First-principles data

N_O defect near the interface between amorphous Al2O3 and the amorphous InGaZn4O7 beneath it, at a depth of 2.3 Å in amorphous Al2O3 from interface 1, 4-fold coordinated by Al by r2SCAN meta-GGA (remark: one site in one model; a metastable level in HSE06; the glass itself may hold the carrier; includes a wider rearrangement of the stack; not converged with the cell's size; the same calculation in HSE06 missed its lab check) => +4/+3 trap level above the valence band edge of amorphous InGaZn4O7 0.98 eV